{"formula": "ordered Hf0.375Ti0.625Si", "sg": "Pmm2", "xc": "r2SCAN", "volume [Å3/atom]": 15.8}